| formula | symmetry | functional | V_F diffusion barrier E_mig for transport in all three directions at the HSE06 level [eV] |
|---|---|---|---|
| Rb2CaF4 | I4/mmm | a search for hops corrected in HSE06 (with a learned potential, which alone relaxed some or all structures) | 0.722 |